DFT results

formula; case; method; remark; result
aqueous half-reaction [RuF(OH)3(H2O)2] + e⁻ ⇌ [RuF(OH)3(H2O)2]⁻; -; ωB97M-V/SMD//B3LYP-D4 with 12 explicit outer waters; the method's mean absolute error on like measurements is 0.19 V; standard-state reduction potential referenced to SHE 0.49 V
bare Al(111); etch step HCl(g) → Cl (on 1 Al) + H (on 3 Al) (HCl breaking its H-Cl bond), 1.10 nm² cell; r²SCAN+rVV10; -; "zero-point correction to the activation barrier from the adsorbed state -0.10 eV; zero-point correction to the apparent activation barrier, measured from the separated reactants -0.10 eV; zero-point correction to the adsorption energy before reaction 0.01 eV; zero-point contribution to the reaction energy, referenced to the separated reactants and taken to the product 0.00 eV"
amorphous ternary oxide containing indium and zinc in a mole ratio of 2 to 1; "In atom (neighbours O at 2.10, 2.14, 2.18, 2.30 and 2.50 Å; H at 1.83 Å; nearest metal In at 3.17 Å; 1.83 Å from the defect) at an O vacancy holding two H (charge +2; as one H on metal and a hydroxyl; the missing O was bonded to 4 In; nearest metals In at 2.1 Å, In at 2.2 Å, In at 2.7 Å, In at 3.1 Å and In at 3.5 Å)"; r2SCAN; "not checked against measurements; a learned potential made the glass; without the cell's charged background, about 0.2 eV higher per unit of positive charge; with the core hole its sign may differ"; "In 1s XPS binding energy shift (initial-state approximation) referenced to the mean of all In sites in the defect-free film 0.21 eV; initial-state indium 1s core-electron binding energy minus that of the same atom without the defect 0.16 eV"
carbon-doped oxide (SiCOH) with one CH3 per Si (amorphous Si22C22O33H66 model); reaction Si-O + H2O → Si-OH + H-O of one molecule with one Si-O bond, scission of one 1.62 Å bond chosen for its low-lying transition state, with 3 O and 1 C around the attacked silicon and 2 Si subtending 152° at the leaving oxygen; r²SCAN on r²SCAN+rVV10 geometries; "barely checked against measurements; the glass is a bond-switching model; probably about 0.2 eV too low, to judge by coupled cluster on molecules"; "transition-state energy relative to the gas-phase molecule and pristine glass 1.19 eV; E_act with respect to the molecule's most favorable state next to the bond 1.29 eV"